DFT results

compound & system & theory & remark & result \\
\hline
a-InGaZnO$_{4}$ (low density, 5.24 g/cc) & O atom (bonded to 4 In; 3.53 Å from the defect) at interstitial H (charge +1; as a hydroxyl; nearest metals Zn at 2.5 Å, In at 2.7 Å, Ga at 3.2 Å, Ga at 3.4 Å and Zn at 3.5 Å) & LAK on r²SCAN geometries & such values missed their lab check; a learned potential made the glass & ¹⁷O QCC (C_Q) 1.90 MHz \\
5-layer stack of BN in Ab Bc Ab Ba Ab stacking & bottom-up stacking notation, uppercase anions & rev-vdW-DF2 with spin-orbit coupling & not checked against measurements & atom-averaged electrostatic potential of layer 2 minus that of layer 1 (counting from the bottom) 157.2 mV; atom-averaged electrostatic potential of layer 3 minus that of layer 2 (counting from the bottom) -130.9 mV; atom-averaged electrostatic potential of layer 4 minus that of layer 3 (counting from the bottom) -3.7 mV; atom-averaged electrostatic potential of layer 5 minus that of layer 4 (counting from the bottom) -28.6 mV \\